complex of one oxygen vacancy and 2 fluorine atoms near the a-HfO2/a-SiO2 interface, 0.3 Å into the amorphous HfO2 from interface 1 by r²SCAN (remark: one site in one model; a lower structure may be missing; not checked against measurements) → DFT reaction energy of passivation against F2 molecules, EF at mid-gap in amorphous HfO2 (negative values exothermic) -9.27 eV, passivation energy, 2 HF in and H2 out, exothermic < 0, Fermi level at amorphous HfO2 mid-gap -3.64 eV
free-standing (011) slab of polar orthorhombic (Pca21) HfO2 with 8 cation layers, polar axis c, with 5 H2O taken up on each face per 37 Å² cell by r2SCAN+rVV10 (remark: not checked against measurements) → relative polar displacement (film center/bulk, along P_bulk) 67 %, magnitude of the lateral cation–anion polar displacement at the film's mid-thickness 0.202 angstrom, polar shift of the cation sublattice against the anion sublattice at the slab center, toward the positive face 0.072 angstrom